bare Ru(0001) versus amorphous TiO2 with 4.1 OH per nm², initial uptake of (2,4-dimethylpentadienyl)(ethylcyclopentadienyl)ruthenium with no inhibitor, precursor at 10 Pa by transition-state theory on r2SCAN+rVV10 (no better than guessing on published processes) (remark: this method missed its lab check on sticking probabilities; first steps on ideal surfaces, not a film's selectivity; one patch of a glass that a learned potential made; this approach missed its lab check on selectivity; uptake on Ru(0001) may be too high; uptake on TiO2 may be too low) → log10(R_Ru(0001)/R_TiO2) for uptake at 250 °C 5.1, log10(R_Ru(0001)/R_TiO2) for uptake at 350 °C 4.2